Simulation summary

crystal	symmetry	case	theory	remark	formation energy [eV/atom]
As1 In4 Sb3	P4̄3m	-	LDA	doubtful: it includes the strain energy of another functional's geometry	-0.09
AgPS3	C2/m	-	PBEsol	-	-0.19
As1 Br1 Sn2	Pmn2₁	sheet, 1 layer	LDA	doubtful: it includes the strain energy of another functional's geometry	-0.36
Cs2 Hg1 S1 Te1	Pmc2₁	-	PBE	doubtful: it includes the strain energy of another functional's geometry	-0.80
Ca2 O4 Pb1	Pbam	-	PBEsol	doubtful: it includes the strain energy of another functional's geometry	-2.22
Mo1 Te8 W3	Pm	-	PBE+D3(BJ)	-	-0.12
Mo4Se3Te5	Pm	-	rev-vdW-DF2	-	-0.35
Bi1 Sb3 Te6	Cm	sheet, 1 layer	MACE-MPA-0 (machine-learned potential)	doubtful: it includes the strain energy of another functional's geometry	-0.17
S2 Se4 Sn3	P1̄	-	PET-OMat-S (machine-learned potential)	doubtful: it includes the strain energy of another functional's geometry	-0.34
Al1 Ga3 H4 Si4 Sr4	P3m1	-	LDA	doubtful: it includes the strain energy of another functional's geometry	-0.57
Ge2 Mg1 O6 Zn1	R3	-	SevenNet-0 (machine-learned potential)	-	-1.88
As2 Ga2 In4 P3 Sb1	Cm	-	MACE-MPA-0 (machine-learned potential)	-	-0.23